compound; symmetry; functional; volume [Å³/atom]
YSc₂AlN₄; R3̄m; r2SCAN+SOC; 11.4